First-principles data

Crystal & Space group & Case & Theory & Largest spin moment on one atom [μB] \\
\hline
α-O & C2/m & P = 1.5 GPa & rev-vdW-DF2 & 0.813 \\